DFT results

formula	case	theory	remark	result
a shorted capacitor of wurtzite Zn0.67Mg0.33O (0001) between Si-ended CoSi2(111) electrodes	8 cation planes thick, ordered alloy with zigzag chains of the rarer cation, fluorite-type CoSi2 strained to fit the film, single domain, at the interface that the polarization points away from	r2SCAN+rVV10	not checked against measurements; an electrode reconstructed; an interface reacted	areal density of contacts from the film's O to the electrode's Si 9.8 per nm²; shortest length of contacts from the film's O to the electrode's Si 1.68 Å; mean length of contacts from the film's O to the electrode's Si 1.74 Å; areal density of contacts from the film's O to the electrode's Co 1.2 per nm²; shortest length of contacts from the film's O to the electrode's Co 2.08 Å; mean length of contacts from the film's O to the electrode's Co 2.08 Å
slab of Pca2_1 Hf0.5Zr0.5O2(001) in contact on both sides with the Si face of short-circuited CoSi2(001) electrodes	8 cation planes thick, ordered alloy, fluorite-type CoSi2 strained to fit the film, abrupt single-domain model, polarization counted from cubic fluorite, with 1/2 H added for each outermost cation at its top interface, polarized toward the top interface, at the interface that the polarization points away from	r2SCAN+rVV10	not checked against measurements; the electrode is strained by up to 5.1%	areal density of contacts from the film's O to the electrode's Si 7.6 per nm²; shortest length of contacts from the film's O to the electrode's Si 1.68 Å; mean length of contacts from the film's O to the electrode's Si 1.68 Å; areal density of contacts from the film's Zr to the electrode's Si 11.4 per nm²; shortest length of contacts from the film's Zr to the electrode's Si 3.13 Å; mean length of contacts from the film's Zr to the electrode's Si 3.30 Å